DFT results

| Crystal | Case | Method | Result |
|---|---|---|---|
| monoclinic (P21/c) Hf0.5Zr0.5O2 with Ga on 3.12% of the cation sites and Ta on 3.12% of the cation sites | stress-free, one quasi-random Hf15Zr15GaTaO64 cell | r²SCAN+rVV10 | average dynamical charge of Ga, Born (transverse) 3.69 e; average dynamical charge of Hf, Born (transverse) 5.19 e; average dynamical charge of Zr, Born (transverse) 5.26 e; average dynamical charge of Ta, Born (transverse) 6.22 e; average dynamical charge of O, Born (transverse) -2.60 e |
| wurtzite GaN with Lu on 16.7% of the cation sites | (0001) film at +2% biaxial strain, one quasi-random Ga40Lu8N48 cell | r²SCAN+rVV10 | average Born effective charge of Ga perpendicular to the c axis 2.70 e; average Born effective charge of Ga along the c axis 2.79 e; average Born effective charge of Lu perpendicular to the c axis 2.81 e; average Born effective charge of Lu along the c axis 3.32 e; average Born effective charge of N perpendicular to the c axis -2.72 e; average Born effective charge of N along the c axis -2.88 e |